Simulation summary

According to r²SCAN, Cs2WOBr2Cl3 (space group Fmm2) has a mixing energy relative to Cs2WOBr5 and Cs2WOCl5 in the I4mm structure of 0.978 meV atom⁻¹.
At the AM05 level, Cs2WOBrCl4 (space group I4mm) (remark: doubtful: it includes the strain energy of another functional's geometry) shows a mixing energy relative to Cs2WOBr5 and Cs2WOCl5 in the I4mm structure of 2.974 meV atom⁻¹.
At the AM05 level, Cs2WOBr3Cl2 (space group Fmm2) (remark: doubtful: it includes the strain energy of another functional's geometry) shows a mixing energy relative to Cs2WOBr5 and Cs2WOCl5 in the I4mm structure of 3.152 meV atom⁻¹.